DFT results

Calculations on a symmetric [1-10] tilt grain boundary on the (112) plane of C11b MoSi$_2$ containing Zn in place of Si (with 1.22 solute atoms per square nanometre) with r2SCAN (remark: not checked against measurements) yield a ΔE$_{seg}$, most stable site, referenced to the like site in bulk MoSi$_2$ (negative for binding) of -0.26 eV.